At the r2SCAN meta-GGA level, monoclinic Hf3 O8 Sn1 (P2, #3) shows an energy of mixing from SnO2 and HfO2 in the Pbcn structure of 9.333 meV/atom.